Calculated properties

crystal, symmetry, case, functional, electron work function [eV], observed
Y8C3N, R-3m, "(01-15) surface, ending in 2 Y over 2 C", r²SCAN+rVV10, 2.90, -
ScNiB4, Pbam, "(010) surface, ending in B over B and Sc", DFT (r2SCAN), 5.23, -
La6Ti3S14(01-11) slab, P3, terminated by La over 2 S, DFT (r2SCAN), 3.91, -
ThCo2Sn2(101) slab, P4/nmm, terminated by Th over CoSn, DFT (r2SCAN), 3.50, -
CaMg2Ga(001) slab, Cmcm, terminated by Mg over CaGa, DFT (r2SCAN), 3.22, -
Sr2Ag2Sn, C2/c, "(001) surface, ending in half a plane of Sr over Sn", DFT (r2SCAN), 3.09, -
bcc Cs(100) slab, -, terminated by a half-occupied layer of Cs over Cs, DFT (r2SCAN), 1.90, "Cs (A2 (bcc), Im-3m): work function 1.94 eV (photoelectric)"
SrNi2As2(001) slab, I4/mmm, terminated by a half-occupied layer of Sr over As, DFT (r2SCAN), 1.94, -
Y3Mg2RhIr2In, Amm2, "(010) surface, ending in Ir over Y", DFT (r2SCAN), 3.55, -
NbPS(001) slab, Immm, terminated by S over Nb, DFT (r2SCAN), 6.09, -
MgAu5Ga, P4/mmm, "(100) surface, ending in Au3Ga over MgAu2", DFT (r2SCAN), 4.78, -
ordered Y3PSe1.5S0.5(100) slab, C2/m, terminated by Y over SeS, DFT (r2SCAN), 2.24, -
TaMnGe, P-62m, "(0001) surface, ending in Mn3Ge2 over Ta3Ge", DFT (r2SCAN), 4.32, -
antiperovskite La3AlN, Pm-3m, "(111) surface, ending in half a plane of N over La3Al", r²SCAN+rVV10, 3.24, -
LaIr2B2(001) slab, Fddd, terminated by Ir over LaB2, DFT (r2SCAN), 3.40, -
CaSc4Rh5, P4/mmm, "(100) surface, ending in 5 Rh over CaSc4", DFT (r2SCAN), 4.08, -
CaYAu2Ga4(001) slab, Amm2, terminated by Y over 2 Ga, DFT (r2SCAN), 3.44, -
tetragonal Heusler Rh2FeSb(101) slab, -, terminated by Rh over Fe, DFT (r2SCAN), 4.44, -
TiV15O24, P1, "(011) surface, ending in 4 O over 4 V, 4 O and TiV3", DFT (r2SCAN), 3.70, -
Co4Al3Ge, Pmmm, "(011) surface, ending in CoAl over CoGe", DFT (r2SCAN), 4.15, -
MnFe4B2P(001) slab, I4/mcm, terminated by P over 2 Fe, DFT (r2SCAN), 5.08, -
tau-Co23B6(100) slab, -, terminated by a half-occupied layer of Co over B, DFT (r2SCAN), 4.40, -
BaPd2Sb2(101) slab, I4/mmm, terminated by a half-occupied layer of Ba over Pd, r²SCAN+rVV10, 2.63, -
Ba10Al3Ge7, P63/mcm, "(10-11) surface, ending in Ba over AlGe and Ba", DFT (r2SCAN), 2.66, -
RuAl6(111) slab, Cmcm, terminated by Al over Al and 2 Al, DFT (r2SCAN), 4.32, -
Ca2Ir3PdGa4(101) slab, P-4m2, terminated by a half-occupied layer of Ca over PdGa, DFT (r2SCAN), 3.22, -
Mg3Ta2Al18(111) slab, Fd-3m, terminated by 6 Al over 3 Al, DFT (r2SCAN), 4.17, -
C40 WSi2(10-10) slab, -, terminated by a half-occupied layer of W over 2 Si, DFT (r2SCAN), 4.29, WSi2 (I4/mmm): work function 4.7 eV (approximate mid-value of reported values)
type-I clathrate Na4Si23(100) slab, -, terminated by Na (out of Na3Si6) over 2 Si, DFT (r2SCAN), 3.34, -
BaNbS3(10-11) slab, P63/mmc, terminated by a half-occupied layer of S over BaS, DFT (r2SCAN), 4.03, -
Mg2TiRh5B2(110) slab, P4/mbm, terminated by a half-occupied layer of Ti over MgRh2, DFT (r2SCAN), 3.37, -
Cu3Sn(111) slab, Pm-3m, terminated by Cu3Sn over Cu3Sn, DFT (r2SCAN), 4.62, -